Ti5TaRu6 (Immm) by r²SCAN => density of states at the Fermi energy 0.24 per eV per atom
TiCuAu4 (Pmmm) by r²SCAN => density of states at the Fermi energy 0.51 per eV per atom
CoNb2S4 (Pnnm) by r²SCAN => density of states at the Fermi energy 0.19 per eV per atom
Y2MgPd (P4/mmm) by r²SCAN => density of states at the Fermi energy 0.58 per eV per atom